Within r²SCAN+rVV10//rev-vdW-DF2, rock salt zirconium nitride in Fm-3m (remark: not checked against measurements) is found to have a ΔHf(298 K) from Zr(s) and N2(g, 1 bar), harmonic approximation of -2.029 eV per atom.

Within optB88-vdW//rev-vdW-DF2, AlB2-type tantalum diboride in P6/mmm (remark: not checked against measurements) is found to have a formation enthalpy at 298 K including harmonic vibrational contributions of -0.608 eV per atom.

Within optB88-vdW//rev-vdW-DF2, copper diphosphide (CuP2) in P21/c (remark: not checked against measurements) is found to have a ΔfH at T = 298 K, harmonic, referenced to Cu(s) + black P of -0.124 eV per atom.

Within optB88-vdW//rev-vdW-DF2, the vanadium phosphide V5P3 in P63/mcm (remark: not checked against measurements) is found to have a ΔfH at T = 298 K, harmonic, referenced to V(s) + black P of -0.738 eV per atom.

Within optB88-vdW//rev-vdW-DF2, alpha-pentatantalum trisilicide is found to have a formation enthalpy at 298 K including harmonic vibrational contributions of -0.515 eV per atom.

MoO2I2 in C2/c was studied in rev-vdW-DF2 (remark: not checked against measurements; has imaginary modes; its phonons are doubtful), where its harmonic enthalpy of formation at 298 K from solid Mo, O2 gas at 1 bar and I2 gas at 1 bar equals -1.352 eV per atom.

Within RPBE//rev-vdW-DF2, tricobalt boride (Co3B) in Pnma (remark: not checked against measurements) is found to have a formation enthalpy at 298 K including harmonic vibrational contributions of -0.175 eV per atom.

α-platinum(IV) iodide was studied in RPBE//rev-vdW-DF2 (remark: not checked against measurements), where its ΔHf(298 K) from Pt(s) and I2(g, 1 bar), harmonic approximation equals -0.091 eV per atom.

copper(II) bromide (CuBr2) in C2/m was studied in RPBE//rev-vdW-DF2 (remark: not checked against measurements; has imaginary modes; open d shells are described poorly without a U), where its ΔHf(298 K) from Cu(s) and Br2(g, 1 bar), harmonic approximation equals -0.269 eV per atom.

Within RPBE//rev-vdW-DF2, Ti5P3 in Pnma (remark: not checked against measurements) is found to have a ΔfH at T = 298 K, harmonic, referenced to Ti(s) + black P of -1.111 eV per atom.

palladium hydride (PdH) in Fm-3m was studied in optB88-vdW//rev-vdW-DF2 (remark: not checked against measurements; counts from a falsely ferromagnetic state of an element; has imaginary modes), where its ΔHf(298 K) from Pd(s) and H2(g, 1 bar), harmonic approximation equals -0.054 eV per atom.

Within RPBE//rev-vdW-DF2, skutterudite iridium triphosphide (remark: not checked against measurements) is found to have a ΔfH at T = 298 K, harmonic, referenced to Ir(s) + black P of -0.663 eV per atom.

Within rev-vdW-DF2, D022 niobium trialuminide is found to have a formation enthalpy at 298 K including harmonic vibrational contributions of -0.416 eV per atom.

Within rev-vdW-DF2, C40 niobium disilicide is found to have a formation enthalpy at 298 K including harmonic vibrational contributions of -0.521 eV per atom.

trinickel boride (Ni3B) in Pnma was studied in optB88-vdW//rev-vdW-DF2 (remark: not checked against measurements), where its formation enthalpy at 298 K including harmonic vibrational contributions equals -0.242 eV per atom.

Within rev-vdW-DF2, palladium diphosphide (PdP2) in C2/c (remark: not checked against measurements; counts from a falsely ferromagnetic state of an element) is found to have a ΔfH at T = 298 K, harmonic, referenced to Pd(s) + black P of -0.448 eV per atom.